Calculated properties

Task: estimate the r²SCAN+U result for Eu2AmMoO6 [No. 2].
Answer: magnetic polarization J 1.72 T and Fermi-level spin polarization 100 %

Task: estimate the r2SCAN result for AlB2-type GdB2.
Answer: magnetic polarization J 2.31 T and Fermi-level spin polarization -37 %

Q: What does r2SCAN give for Ta5CrMn4 [No. 123]?
A: The magnetic polarization J is 0.066 T and the Fermi-level spin polarization is -31 %.

Q: What does r²SCAN+rVV10 give for Sr6Bi2AsSe [No. 14]?
A: The magnetic polarization J is 0.030 T and the Fermi-level spin polarization is 91 %.